Calculated properties

phonons alone in r2SCAN, at 300 K predicts that the niobium indium sulfide Nb₂In₁₁S₄ in P3̄m1, trigonal (spin-orbit: if heavy) has a resistivity due to phonon scattering at room temperature, calculated with the r2SCAN functional and any correction for spin-orbit interaction of 40.37 μΩ cm and a conduction-electron mean free path at room temperature calculated with r2SCAN plus any correction for spin-orbit interaction of 4.2 nm.
the Boltzmann equation for a metal (on r2SCAN's electron-phonon coupling, with PBEsol's spin-orbit correction) gives the platinum aluminum germanide PtAlGe in F4̄3m, cubic (spin-orbit: if heavy) a resistivity due to phonon scattering at room temperature, calculated with the r2SCAN functional and any correction for spin-orbit interaction of 13.91 μΩ cm, a r2SCAN electron-phonon resistivity at room temperature in the lowest-resistivity direction, including any SOC correction of 13.91 μΩ cm, a ratio of worst-direction to best-direction resistivity in r2SCAN, after any SOC correction of 1.00, a conduction-electron mean free path at room temperature calculated with r2SCAN plus any correction for spin-orbit interaction of 9.1 nm, an electron transport relaxation time τ_tr at room temperature (Drude model, r2SCAN, incl. any SOC correction) of 8.8 fs and a r2SCAN resistivity of a square wire of width 8 nm at room temperature, including any spin-orbit correction of 24.9 μΩ cm.
the Boltzmann equation for a metal (on r2SCAN's electron-phonon coupling, with PBEsol's spin-orbit correction) predicts that InTe-II (spin-orbit: if heavy) has a resistivity due to phonon scattering at room temperature, calculated with the r2SCAN functional and any correction for spin-orbit interaction of 24.54 μΩ cm, a r2SCAN electron-phonon resistivity at room temperature in the lowest-resistivity direction, including any SOC correction of 24.54 μΩ cm, a ratio of worst-direction to best-direction resistivity in r2SCAN, after any SOC correction of 1.00, a conduction-electron mean free path at room temperature calculated with r2SCAN plus any correction for spin-orbit interaction of 5.2 nm, an electron transport relaxation time τ_tr at room temperature (Drude model, r2SCAN, incl. any SOC correction) of 4.6 fs and a r2SCAN resistivity of a square wire of width 8 nm at room temperature, including any spin-orbit correction of 34.8 μΩ cm.
phonons alone in r2SCAN, at 300 K predicts that ScSiB in P6̄m2, hexagonal (spin-orbit: if heavy) has a resistivity due to phonon scattering at room temperature, calculated with the r2SCAN functional and any correction for spin-orbit interaction of 20.13 μΩ cm and a conduction-electron mean free path at room temperature calculated with r2SCAN plus any correction for spin-orbit interaction of 19.0 nm.